PBEsol predicts that the (110) surface of CaSiN2 (I-42d) (t_film = 9.2 Å) has an E_surf of 1.61 J m⁻².
r2SCAN+SOC gives the (11-20) surface of InAsF6 (R-3) (15.2 Å film) an ionization energy of 7.88 eV.
PET-MAD-S 1.6 (machine-learned potential) gives an indium atom occupying a platinum lattice site (InPt) in fluorite-type Al2Pt (Fm-3m) (1 of 16 replaced) a ΔE_sub of 3.08 eV.
HSE06 gives the (11-20) surface of PdGaO2 (R-3m) (7.3 Å film) a calculated energy gap of 0.00 eV.
PBEsol gives a neutral Ba vacancy (next to 4 H) in Ba8Sb4OH2 (I4/mmm) (30-atom cell) (remark: doubtful: the moment doesn't fit the electron count, so bands are partly filled on this k-mesh) a M_tot per cell of 0.563 μ_B and a largest single-site spin moment (m_max) of 0.079 μ_B.
r2SCAN predicts that a neutral native fluorine interstitial (F_i) in HfCu3Cs2F12 (R-3m) (36-atom host supercell, chemical potentials taken from the elemental phases) (remark: not the ground state) has a ΔEf of -1.08 eV.
r2SCAN predicts that PbNiK2N6O12 (Fm-3) has a largest single-site spin moment (m_max) of 1.516 μ_B.
vdW-DF-cx predicts that an indium atom occupying a silicon lattice site (InSi) (next to 3 Co and 1 Ni) in NiCoTaSi3 (R3m) (1 of 12 replaced) has a DOS within ~0.4 eV of EF of 0.255 states/eV per atom.